First-principles data

* initially bare tetragonal SrTiO3(001), SrO-ended, after replacing 14.9 O per nm² by S, reaction O(surface) + H2S(g) → S(surface) + H2O(g), 1.21 nm² cell: rev-vdW-DF2//r²SCAN+rVV10 (remark: not checked against measurements; a rebuilt layer, which a real surface needn't reach; the slab may be too thin) average reaction energy from zero to this coverage 0.34 eV, mean ΔE$_{rxn}$ from 9.9 nm⁻² up to this coverage 0.72 eV
* initially bare Rh(100), after adsorbing 7.0 H per nm², reaction H(g) → H(surface), 1.15 nm² cell: rev-vdW-DF2//r²SCAN+rVV10 (remark: r2SCAN+rVV10 missed its lab check) average reaction energy from zero to this coverage -2.95 eV
* Ge(100)-(2×1) whose dimer atoms each bear one Cl, after 18.8 O per nm² have adsorbed, reaction O(g) → O(surface), surface unit cell of 1.28 nm²: r²SCAN+rVV10 (remark: this method missed its lab check on metals; a rebuilt layer, which a real surface needn't reach) average reaction energy from zero to this coverage -5.39 eV
* Si(100)-p(2×2) + 3.4 N/nm², adsorbed on the bare buckled-dimer surface, reaction NH3(g) → N(surface) + 3/2 H2(g), surface unit cell of 1.18 nm²: rev-vdW-DF2//r²SCAN+rVV10 (remark: r2SCAN+rVV10 missed its lab check on metals; a rebuilt layer, which a real surface needn't reach) average reaction energy from zero to this coverage -0.46 eV
* GaN(10$\bar{1}$0) with 1.0 × 10¹⁴ OH cm⁻² replaced by Cl, starting from one OH per top Ga and one H per top N, reaction OH(surface) + HCl(g) → Cl(surface) + H2O(g), surface unit cell of 0.99 nm²: r²SCAN+rVV10 (remark: not checked against measurements) average reaction energy from zero to this coverage -0.57 eV